Simulation summary

## AgAlSi3O8 in P-1
r2SCAN results
maximum phonon frequency: 1219 cm^-1
highest long-wavelength LO phonon frequency ωLO: 1219 cm^-1
⟨ωph⟩: 503 cm^-1
Debye characteristic temperature from the first moment of the phonon spectrum: 964 K
largest phonon DOS gap: 161 cm^-1
energy of zero-point lattice vibrations: 93.5 meV atom⁻¹

## BaSnTeO6 in P-31c
r2SCAN results
root-mean-square displacement of Ba along one axis at 0 K: 0.039 Å
root-mean-square displacement of Sn along one axis at 0 K: 0.033 Å
root-mean-square displacement of Te along one axis at 0 K: 0.030 Å
root-mean-square displacement of O along one axis at 0 K: 0.057 Å

## Y4MnOSe6 in P63mc
r²SCAN and PBEsol+U results
highest longitudinal-optic (LO) polar mode frequency: 424 cm^-1

## gadolinium oxybromide in P4/nmm
r²SCAN+rVV10 and HSE06 results
centre of the most intense infrared absorption band: 356 cm^-1
integrated IR intensity (strongest peak): 1218 km/mol
total intensity of the IR-active modes: 1661 km/mol
highest longitudinal-optic (LO) polar mode frequency: 576 cm^-1

## MgAl2 in I41/amd
r2SCAN results
temperature coefficient of resistance (TCR) at 300 K: 0.38 % per K
volume resistivity at 77 K: 0.65 micro-ohm cm
resistivity of a 8 nm nanowire along the most favorable of the three axes at 300 K: 14 micro-ohm cm
current-weighted MFP at 300 K: 14 nm
τ_Drude (300 K): 11 fs
Wiedemann–Franz electronic thermal conductivity at 300 K: 130 W/(m·K)

## HgC4N2H4Cl2 in Imma
r²SCAN+rVV10 results
first moment of the normalized mercury partial phonon density of states: 67 cm^-1
first moment of the normalized carbon partial phonon density of states: 841 cm^-1
first moment of the normalized nitrogen partial phonon density of states: 711 cm^-1
first moment of the normalized hydrogen partial phonon density of states: 1657 cm^-1
first moment of the normalized chlorine partial phonon density of states: 137 cm^-1

## NaScAs2O7 in C2
r2SCAN results
first moment of the normalized sodium partial phonon density of states: 180 cm^-1
first moment of the normalized scandium partial phonon density of states: 285 cm^-1
first moment of the normalized arsenic partial phonon density of states: 330 cm^-1
first moment of the normalized oxygen partial phonon density of states: 461 cm^-1

## potassium sulfocyanate in Pbcm, negative charge carriers (e⁻)
HSE06 with spin–orbit coupling results
S at carrier concentration 1e+18 cm⁻³ and T = 900 K: -711 μV K⁻¹
S at carrier concentration 1e+19 cm⁻³ and T = 900 K: -513 μV K⁻¹
S at carrier concentration 1e+20 cm⁻³ and T = 900 K: -317 μV K⁻¹
S at carrier concentration 1e+21 cm⁻³ and T = 900 K: -137 μV K⁻¹